Computed values

L21 Co2ZrAl by r2SCAN => transport spin polarization (negative if minority spins dominate) 0.00 %, minimum plasma frequency over all directions 3.96 eV, free-carrier plasma frequency along the direction where it is highest 3.96 eV, product of bulk resistivity and electron mean free path 18.9 10⁻¹⁶ Ω m², ρλ figure of merit along the optimum axis 18.9 10⁻¹⁶ Ω m², ρ_0λ along the worst transport axis 18.9 10⁻¹⁶ Ω m²
Sr2MgTeO6 (space group C2/m) by G₀W₀@r2SCAN => calculated electronic energy gap E_g in the G0W0 approximation 5.74 eV
K2Ag2SnSe4 (space group P2/c, no. 13) by r2SCAN => crystallographic density D_x 4.75 g cm⁻³, energy relative to competing phases -5 meV/atom, cohesive energy E_c 3.07 eV/atom; vs experimental value: K2Ag2SnSe4 (monoclinic): density 4.845 g/cm³ (single crystal, from X-ray cell)
Mn3MoS6 (space group P-1, no. 2) by r2SCAN => total magnetic moment per atom 0.00 μB per atom
BiSbS3 (space group Pnma, no. 62), neutral vacancy on the S sublattice, S-rich by r2SCAN+rVV10 => formation energy 1.78 eV
La2InTe (space group R-3m, no. 166) by r2SCAN+rVV10 => shear modulus 22 GPa, Young's modulus E 58 GPa
Ge32TeSe31 (space group Pm-3m) by r2SCAN => volume 22.3 Å³/atom
Ge3F8 (space group P21/c, no. 14), substitutional P on the Ge site by the study of a defect in HSE06 (with r2SCAN+rVV10's lattice and size correction) => donor level below the CBM (HSE06) 1.88 eV, HSE06 defect acceptor level above the VBM 4.05 eV, deepest defect level from the nearest band edge (HSE06) 1.88 eV
TiMnAs2 (space group P-3m1, no. 164) by r2SCAN => max. atomic moment 3.78 μB, magnetization 0.70 T, modulus of the electron spin polarization P(E_F) 1 %, energy of the lowest non-ferromagnetic order relative to the ferromagnetic state 42 meV per magnetic atom
Na2ZnBr4 (space group Pnma, no. 62) by r2SCANh => calculated energy gap 5.18 eV
LiGd2RuO6 (space group P21/c, no. 14), neutral vacancy on the O sublattice, O-rich by r2SCAN => formation energy 4.15 eV
CdZn4Te4S (space group Imm2, no. 44), N at an interstitial site by r2SCAN+rVV10 => interstitial nitrogen binding energy -3.02 eV, change in cell volume induced by one extra nitrogen atom 14.4 Å³, difference in total cell magnetic moment (with minus without one interstitial N atom) 1 μB